First-principles data

Ca3BN3(110) surface (P4/mmm), film 7.5 angstroms in thickness / DFT (PBEsol) / ionisation energy: 2.9 eV
NiCr2Te4(001) surface (C2/m), film 17.9 angstroms in thickness / WC / DOS at E_F: 0.768 states/eV per atom / spin polarization near E_F: 14.69 % / maximum site-projected spin moment: 3.670 μ_B
Hg2SSe (Cm), (010) surface, 10.6 Å film / DFT (PBEsol) / average distance from each atom to its closest neighbor: 2.528 angstrom / film thickness measured between the outermost atomic centers: 8.955 angstrom / minimum atomic pair distance r_min: 2.381 angstrom
Pb3CSe (P3m1), two-dimensional (2D) nanosheet, 1L nanosheet / rev-vdW-DF2 / formation energy per atom: 0.5 eV atom⁻¹
orthorhombic zinc monoantimonide(001) surface, film 8.1 angstroms in thickness / DFT (PBEsol) / electron affinity: 4.2 eV
Fe2AlO4 spinel, substitutional Zn on the Al site, on 1 of 4 sublattice sites / DFT (PBEsol) / a: 8.127 angstrom / ⟨d_NN⟩ (dopant site, 4-fold coordination): 1.939 angstrom / relative variation of the volume per atom: -4.750 %
CdCoSn2O6 (R3) / DFT (PBEsol) / volume per atom: 12 A^3/atom
Cd2SSe (R-3m), (11-20) surface, 7.8 Å film / r2SCAN meta-GGA / electron affinity: 4.8 eV
Al2PAs (R3m), substitutional S on the As site, on 1 of 7 sublattice sites / DFT (PBE) / a: 3.949 angstrom / c lattice constant: 19.44 angstrom / ⟨d_NN⟩ (dopant site, 4-fold coordination): 2.448 angstrom / relative variation of the volume per atom: -1.523 %
SnGeO4(100) surface (Pmn21), film 9.3 angstroms in thickness / HSE06 hybrid DFT / computed E_g: 1.9 eV
WAlN2 (P3m1) / DFT (PBEsol) (remark: without LO-TO splitting) / top zone-centre optical mode: 774 cm^-1
MoSSe (Cm), two-dimensional (2D) nanosheet, 3 monolayers / DFT-LDA (remark: doubtful) / electron affinity: 4.5 eV
TaSi2 (tantalum disilicide) (I4/mmm), (001) surface, film 4.1 angstroms in thickness / BLYP / DOS at E_F: 0.726 states/eV per atom
PbCd4Se5 (Imm2) / DFT-LDA / a: 4.292 angstrom / b: 22.26 angstrom / c lattice constant: 6.095 angstrom
Li2NbBiO6 (R3) / DFT (PBE) / harmonic average of the effective mass of holes over crystal directions: 2.191 m0 / polycrystalline shear modulus in the Voigt-Reuss-Hill approximation: 19.52 GPa / Hill-averaged Young's modulus: 53.06 GPa / highest Γ-point phonon frequency of the simulation cell: 701.0 cm^-1 / Poisson's ratio (Voigt–Reuss–Hill average): 0.359 / aggregate compressional wave velocity V_P: 4.003 km/s
alpha-germanium telluride(11-20) surface (R3m), film 10.4 angstroms in thickness / DFT (PBEsol) (remark: doubtful: it includes the strain energy of another functional's geometry) / surface energy γ: 0.4 J/m2
Na4Cl3Br (Immm), substitutional Se on the Cl site (site 1 of 2), 8.33% Se doping, -0.75% biaxial strain in the (100) plane / HSE06 hybrid DFT / computed widest gap in the density of states around E_F: 3.000 eV / computed energy gap between occupied and unoccupied states: 1.263 eV / M_tot per cell: 1 μ_B / maximum site-projected spin moment: 0.509 μ_B
Pb4S2SeTe (R3m) / HSEsol / computed widest gap in the density of states around E_F: 0.874 eV / computed energy gap between occupied and unoccupied states: 0.874 eV
MoRe3S4Te4 (R3m), substitutional Cl on the S site (next to 3 Re), on 1 of 8 sublattice sites / r2SCAN meta-GGA / a: 7.152 angstrom / c lattice constant: 17.77 angstrom / ⟨d_NN⟩ (dopant site, 3-fold coordination): 2.408 angstrom / relative variation of the volume per atom: -0.089 %
gamma-Ca3P2O8, neutral O monovacancy (2-fold site), 52-atom supercell, referenced to the pure elements / MACE-MPA-0 (machine-learned potential) / energy of formation: 4.6 eV
Na3Ba3BiP2 (P-6) / DFT (PBEsol) / electron band mass: 0.21 m0
CuMgZnGaS4 (I-4) / DFT (PBEsol) / electron band mass: 0.18 m0
tetragonal bismuth oxychloride, two-dimensional (2D) nanosheet, 1L nanosheet / PBE+D4 / energy of cleavage: 0.4 J/m2
Cs4HfZrIBr11 (Cm) / DFT (PBEsol) / formation energy per atom: -1.8 eV atom⁻¹
KLiTa2O6 (R3), neutral Ta monovacancy (site 1 of 2), 30-atom supercell, referenced to the pure elements / r2SCAN meta-GGA / energy of formation: 17.1 eV
scheelite-type yttrium orthovanadate(001) surface, film 8.5 angstroms in thickness / DFT (PBE) / surface energy γ: 0.6 J/m2
Pb6Zr3Ti3O17Cl (Cm) / r2SCAN meta-GGA / maximum site-projected spin moment: 0.216 μ_B
ZnSiO3 (R3c) / SevenNet-l3i5 (machine-learned potential) / elastic stiffness constant C44: 106.5 GPa / highest Γ-point phonon frequency of the simulation cell: 762.4 cm^-1 / Poisson's ratio (Voigt–Reuss–Hill average): 0.272 / aggregate compressional wave velocity V_P: 8.562 km/s / transverse wave speed c_T in a polycrystalline solid: 4.795 km/s / Debye temperature Θ_D from the average sound velocity: 771.8 K
TiSSe (P63mc), two-dimensional (2D) nanosheet, 5 monolayers / vdW-DF2 (remark: doubtful: the k-mesh, or the interpolation on it, may be too coarse) / density of electronic states g(E) within roughly 0.2 eV on either side of the Fermi level: 0.240 states/eV per atom
NbPO5 (P4/nmm), (100) surface, 6.5 Å film / SevenNet-0+D3(BJ) (machine-learned potential) / surface energy γ: 1.1 J/m2
Pt (platinum), (001) surface, film 7.9 angstroms in thickness / DFT (PBE) (remark: doubtful: it includes the strain energy of another functional's geometry) / surface energy γ: 1.9 J/m2; vs measured: Pt (Fm-3m): mean surface energy = 2.28 J/m² (at the melting point)
ZrV2O6H2 (P-3m1), sheet, 2 layers / HSE03 / ionisation energy: 8.7 eV